Calculations on Mn₂SnTe₄ [Cmmm, orthorhombic] with r2SCAN meta-GGA (remark: not the ground state) yield a lowest zone-centre optic mode frequency (negative when imaginary) of 48.24 1/cm. With WC, we obtain for RbAu₂PTe₄ [I222, orthorhombic] a V/N of 32 Å³/atom.